DFT results

crystal	system	method	remark	NQCC C_Q for ¹⁷O [MHz]	asymmetry parameter η of the electric field gradient tensor
InGaZnO<sub>4</sub> (amorphous, low density, 5.53 g/cm³)	O atom (bonded to 3 In and 1 Zn; 2.61 Å from the defect) at an O vacancy (charge 0; the missing O was bonded to 2 In and 1 Ga; nearest metals In at 1.5 Å, Ga at 1.7 Å, In at 2.5 Å, Zn at 3.2 Å and In at 3.5 Å)	r2SCAN	such values missed their lab check; a learned potential made the glass; the sign means little, as η is near 1	3.07	0.90